Computed values

Task: estimate the r2SCAN meta-GGA result for SrCaSnSi2 [Pnma].
Answer: shear modulus 32 GPa and Young's modulus 78 GPa

Q: What does r2SCAN+U give for tetragonal Ca4VO5 [#87]?
A: The calculated least direct gap is 2.51 eV.

Task: estimate the r2SCAN meta-GGA result for orthorhombic InGaAsP [#24].
Answer: calculated band gap 0.98 eV

Task: estimate the r2SCAN meta-GGA result for cubic Hf3TaNi2 (311) [#227] (spin-paired calculation).
Answer: surface energy 2.34 J/m²

Q: What does r2SCAN meta-GGA give for Pd5BH4 [I4]?
A: The bulk modulus is 145 GPa.

Q: What does anisotropic Eliashberg theory in r2SCAN give for cubic Hf6TaN8 [#225]?
A: The superconducting temperature by anisotropic Eliashberg theory in r2SCAN is 11.0 K.

Q: What does r2SCAN+U give for Cu2Pa4O11 [C2/c]?
A: The density is 7.51 g/cm³.

Q: What does r2SCAN+rVV10 give for triclinic Sr2RuC18H18Br6 [#2]?
A: The density is 3.03 g/cm³, the energy above competing phases is 68 meV/atom and the cohesive energy is 4.86 eV/atom.

Q: What does G0W0 with spin-orbit coupling give for tetragonal B2SbP [#122]?
A: The calculated band gap is 1.60 eV.

Task: estimate the r2SCAN meta-GGA result for tetragonal NaBeP [#129].
Answer: volume 15.7 Å³ per atom

Task: estimate the r2SCAN meta-GGA result for rhombohedral CdGe6Si2S [#160].
Answer: volume 22.7 Å³ per atom

Task: estimate the Boltzmann equation in r2SCAN+rVV10 result for monoclinic AgCdInS3 [#8].
Answer: share of the lattice thermal conductivity that is tunnelling between modes at 300 K by the Boltzmann equation in r2SCAN 9.00 %, ratio of the best direction's lattice thermal conductivity to the worst's at 300 K by the Boltzmann equation in r2SCAN 1.75, lattice thermal conductivity in its worst direction at 300 K by the Boltzmann equation in r2SCAN 0.86 W/(m K), mean width of the phonons, as a share of their frequency, at 300 K by the Boltzmann equation in r2SCAN 3.70 % and mean lattice thermal conductivity at 300 K by the Boltzmann equation in r2SCAN 1.10 W/(m K)

Q: What does r2SCAN, harmonic give for half-Heusler MgAuSn [#216]?
A: The lowest optical phonon at Γ (negative if imaginary) by r2SCAN is 130 cm⁻¹, the highest phonon at Γ without the LO shift by r2SCAN is 208 cm⁻¹, the lowest phonon among the waves that double the cell (negative if imaginary) by r2SCAN is 50 cm⁻¹, the most imaginary phonon (negative, or 0 if there is none) by r2SCAN is 0 cm⁻¹, the top of the phonon spectrum by r2SCAN is 226 cm⁻¹ and the mean phonon frequency by r2SCAN is 136 cm⁻¹.

Task: estimate the r2SCAN+rVV10 result for trigonal KTlSe [#156].
Answer: shear modulus 8 GPa and Young's modulus 21 GPa

Q: What does Boltzmann equation in r2SCAN+U give for LiMnAlF6 [P321] (temperature: 300) (remark: without scattering by spins)?
A: The mean lattice thermal conductivity in r2SCAN+U at 300 K is 3.00 W/(m K), the lattice thermal conductivity in its worst direction at 300 K by the Boltzmann equation in r2SCAN+U is 2.88 W/(m K) and the ratio of the best direction's lattice thermal conductivity to the worst's at 300 K by the Boltzmann equation in r2SCAN+U is 1.11.

Q: What does r2SCAN meta-GGA give for cubic BaLaAlSiO6 [#216]?
A: The shear modulus is 135 GPa and the Young's modulus is 334 GPa.

Q: What does r2SCAN+rVV10 give for orthorhombic InGa4S5 [#58]?
A: The shear modulus is 21 GPa and the Young's modulus is 52 GPa.

Q: What does HSE06 hybrid DFT give for orthorhombic NaAgAs2 [#33]?
A: The calculated least direct gap is 1.10 eV and the density is 4.82 g/cm³.

Q: What does r2SCAN+rVV10 give for trigonal SrAl2Ge2 [#164]?
A: The bulk modulus is 63 GPa.

Task: estimate the r2SCAN meta-GGA result for Ta2Nb2In [I4/mmm].
Answer: density 11.79 g/cm³, energy above competing phases 27 meV/atom, cohesive energy 6.23 eV/atom and states at Fermi level 0.71 per eV per atom

Q: What does HSE06 hybrid DFT give for cubic Au3TaTe4 [#215]?
A: The calculated band gap is 1.76 eV.

Q: What does phonons at Γ and the response to a field (r2SCAN+rVV10) give for rhombohedral BiGaGe2Te6 [#146] (temperature: 600, bands: hse06, carriers: holes, doping: 19)?
A: The static permittivity, as AMSET was given it is 26.9 and the polar phonon's effective energy is 15 meV.

Q: What does HSE06, on the structure from r2SCAN give for YWO3N [P41]?
A: The electronic permittivity in HSE06 is 4.61.

When SiC (β (cubic), F-43m) is measured, the bulk modulus is 224 GPa.
Q: What does r2SCAN meta-GGA give for 10H-carborundum [#156]?
A: The bulk modulus is 228 GPa.